trigonal AuPdSn2 in P-3m1 by PET-MAD-S 1.6 (machine-learned potential) => formation energy -0.30 eV/atom
tetragonal Br4CdF2Zn2 in I4/mmm by DFT-PBEsol => formation energy -1.26 eV/atom
monoclinic HfN6Ti4Zr in Pm by MACE-MPA-0 (machine-learned potential) => formation energy -1.74 eV/atom
Sn4S5Se3 in P3m1 by r2SCAN+rVV10 (remark: doubtful: it includes the strain energy of another functional's geometry) => formation energy -0.53 eV/atom